Cs2LiVO4 [Cmc21]; r²SCAN; ε$_{elec}$ from r2SCAN: 2.95
LiNbO$_{3}$ [Pna2$_{1}$]; r²SCAN; ε$_{elec}$ from r2SCAN: 5.02; vs experiment: LiNbO3 (R3c): electronic permittivity = 4.5 (single crystal, at 1060 nm, square of refractive index at 1.06 um)
rocksalt SrTe [Fm-3m]; r²SCAN; ε$_{elec}$ from r2SCAN: 5.32
WS$_{2}$ [P6$_{3}$/mmc]; r²SCAN; ε$_{elec}$ from r2SCAN: 11.34; vs experiment: WS2 (3R, R3m): electronic permittivity = 6.8 (along c, 77 K, derived from reflectance at 0.83 um, liquid-nitrogen temperature)
ZnIn$_{2}$SnP$_{4}$ [I-42m]; r²SCAN; ε$_{elec}$ from r2SCAN: 10.15
layered LiNbO$_{2}$; r²SCAN; ε$_{elec}$ from r2SCAN: 8.26
AlVO$_{4}$ [P-1]; r²SCAN; ε$_{elec}$ from r2SCAN: 3.61
BaCaMgWN4 [P21/c]; r²SCAN; ε$_{elec}$ from r2SCAN: 5.41
IrSiSe [P21/c]; r²SCAN; ε$_{elec}$ from r2SCAN: 14.73
SnSiSe$_{4}$ [I-42m]; r²SCAN; ε$_{elec}$ from r2SCAN: 6.63
Cs3AuSi4 [Pmmn]; r²SCAN; ε$_{elec}$ from r2SCAN: 7.70
AlSb [P6$_{3}$mc]; r²SCAN; ε$_{elec}$ from r2SCAN: 10.11; vs experiment: AlSb (cubic, F-43m): electronic permittivity = 10.2
NaBC$_{5}$ [P-6m2]; r²SCAN; ε$_{elec}$ from r2SCAN: 11.17
Zn4B6O12S [I-43m]; r²SCAN; ε$_{elec}$ from r2SCAN: 3.26
Ga$_{19}$P$_{7}$Se$_{13}$ [Cm]; r²SCAN; ε$_{elec}$ from r2SCAN: 7.97
PbGeTeSe [R3m]; r²SCAN; ε$_{elec}$ from r2SCAN: 22.81
MgAl$_{2}$HfN$_{4}$ [Pc]; r²SCAN; ε$_{elec}$ from r2SCAN: 4.81
Rb$_{3}$Ca$_{2}$VMo$_{2}$O$_{12}$ [C2/c]; r²SCAN; ε$_{elec}$ from r2SCAN: 2.78
Cs2MgGeTe4 [C2]; r²SCAN; ε$_{elec}$ from r2SCAN: 5.05
Zn$_{2}$HfSnN$_{4}$ [Pc]; r²SCAN; ε$_{elec}$ from r2SCAN: 6.15
CsAlS$_{2}$ [C2/c]; r²SCAN; ε$_{elec}$ from r2SCAN: 3.25
Heusler Fe$_{2}$VAl; r²SCAN; ε$_{elec}$ from r2SCAN: 33.24
BeGaNS [R3m]; r²SCAN; ε$_{elec}$ from r2SCAN: 5.62
RbKSi6As6 [Pm]; r²SCAN; ε$_{elec}$ from r2SCAN: 7.59